Calculated properties

crystal & space group & method & result \\
\hline
Pd8Al2S & C2/m & r2SCAN & elastic constant C44 38.8 GPa; elastic constant C55 37.2 GPa; elastic constant C66 49.0 GPa; elastic constant C15 -18.9 GPa; elastic constant C25 18.9 GPa; elastic constant C35 -1.8 GPa \\
Bi2GeO5 & Cmc21 & r2SCAN & elastic constant C11 136 GPa; elastic constant C12 63.9 GPa; elastic constant C13 34.1 GPa; elastic constant C22 127 GPa; elastic constant C23 18.2 GPa; elastic constant C33 119 GPa \\